Ruddlesden–Popper Li2La2Ti3O10 by hybrid DFT (HSE06) -> electronic permittivity 4.63, refractive index 2.15, birefringence 0.075, reflectance below the gap 0.133, electronic polarisability 25.5 Å³ per formula unit